DFT results

## PSeS3 (P21/c)
r2SCAN+rVV10 results
shear modulus: 5.6 GPa
Young's modulus: 15.0 GPa
Poisson ratio: 0.33
density: 2.64 g/cm³
hydrostatic bulk modulus: 14.1 GPa
universal anisotropy index: 12